DFT results

TiNi15Zn4 (space group P4/mmm) by r2SCAN -> nearest-neighbour spacing d(Ni–Ni) 2.49 Å, shortest Ni–Zn distance 2.49 Å, shortest Ti–Ni distance 2.51 Å